Ti3NiSi4 (Pmm2), at 16 GPa / GGA-PBE / N(E) within ~0.2 eV of E_F: 0.633 states/eV per atom